Calculated properties

According to HISS, Ir2Nb3Ti3 (space group Pmm2) has a D(E) averaged from about 0.2 eV below to about 0.2 eV above EF of 0.447 states/eV per atom.